Crystal & Functional & Remark & Energy change on segregation from the lowest-energy site in bulk Ru (negative if energetically favourable) [eV] \\
\hline
Ti grain-boundary diffusion in the (11-21)[1-100] symmetric tilt GB of HCP Ru & DFT-PBEsol & the same calculation in r2SCAN missed its lab check & -0.44 \\